Calculated properties

formula; system; method; remark; isotropic ¹³⁹La hyperfine coupling a [MHz]; axial ¹³⁹La hyperfine coupling b (A∥ = a + 2b) [MHz]
hexagonal La₂O₃; Si atom occupying a La lattice site paired with an Y atom occupying a La lattice site, charge 0, spin 1/2, about Cs symmetry, nucleus: La with 7 O at 2.37 to 2.75 Å, 7.0 Å from the atom with the most spin; DD-PBE0 on HSE06 geometries; "this charge is never the stable one; the isotropic part lacks core polarization"; 12.4; -0.27